Computed values

Calculations on PuCe2Cs3Te6 (C2/m) with r2SCAN+rVV10 yield an electron band mass of 49.00 m₀.
With r2SCAN+rVV10, we obtain for Li2Cs2P2S6 (C2/m) an electron m* (∥ b) of 0.40 m₀, an electron mass parallel to the c-axis of 0.82 m₀ and an electron effective mass perpendicular to the bc plane of 3.9 m₀.